First-principles data

- hydroxylated α-cristobalite SiO₂(101) (single silanols, 4.9 OH/nm²), surface O atom (bonded to Si, and to Ta of the adsorbate; 0.3 Å below the adsorbate-free surface's top heavy atom) beside the adsorbed product of the step Ta-O-H* + Hf(NMe2)4 → Ta-O-Hf(NMe2)3* + HNMe2 (earlier: TaCl5 binds at O-H and loses Cl as HCl, then H2O replaces the grafted group's Cl with OH, releasing HCl (four times)), coverage 0.61 per nm²: PBEsol ΔSCF on r2SCAN+rVV10 geometries (remark: its lab check passed, but had no case like this; the product may have lower forms) EB(O 1s) (adsorbate-free surface E_vac = 0, calibrated to one experimental line) 536.68 eV, XPS chemical shift of O 1s from the substrate component -1.26 eV